First-principles data

Calculations on rhombohedral Sn2Ge3S2Se3 (#160) with AM05 (remark: doubtful: the gap is so narrow that the bands may be crossed or inverted) yield a calculated band gap of 0.11 eV.

Calculations on trigonal Ba3P2O2Se6 (#164) with evGW0@r2SCAN yield a calculated band gap of 2.80 eV.

Calculations on K2NaYCl6 (R-3) with LC-ωPBE yield a calculated band gap of 12.12 eV.

Calculations on monoclinic MgBa5 (#12) with HSE yield a calculated band gap of 0.00 eV.

With r2SCAN-L, we obtain for monoclinic W5Ti2 (#12) a calculated band gap of 0.00 eV.

Calculations on cubic SnIrHf (#216) with BLYP yield a calculated band gap of 0.00 eV.

Calculations on monoclinic As2SO2 (#5) ((001)-plane biaxial strain: +4.5%) with HSE12 yield a calculated band gap of 3.89 eV.

With DD-RSH-CAM, we obtain for BaSiS3 (C2/m) a calculated band gap of 4.63 eV.